Computed values

Compound, Space group, Method, Energy of mixing from ZrGeO4 and TiGeO4 in the I41/a structure [meV/atom]
ZrTiGe2O8, I-4, RPA@r2SCAN, 16.98